{"compound": "F3Si–OCH3 species", "method": "CCSD(T) at the basis limit", "Si-O bond energy [eV]": 5.572, "reaction energy with an F atom [eV]": -1.609, "reaction energy with a CF radical [eV]": -3.249}
{"compound": "HF2Si–OSiF3 species", "method": "OrbMol (a learned potential, on PBE0 structures)", "Si-O bond energy [eV]": 6.415, "reaction energy with a CF radical [eV]": -0.905}
{"compound": "F2(H3C)Si–OCH3 species", "method": "OrbMol (a learned potential, on PBE0 structures)", "Si-O bond energy [eV]": 5.365, "reaction energy with an F atom [eV]": -1.515}
{"compound": "H2FSi–OSiF3 species", "method": "OrbMol (a learned potential, on PBE0 structures)", "Si-O bond energy [eV]": 6.224, "reaction energy with an F atom [eV]": -0.382}